Simulation summary

rev-vdW-DF2 gives cyclo[C(CHC)CHCHCHCH] adsorbed on Rh(111) precovered with 3.0 I per nm² (1.01 nm² cell) a shortest C-Rh distance (adsorbate C, surface Rh) of 1.93 angstrom and a maximum C–C bond distance in the adsorbate of 1.48 angstrom.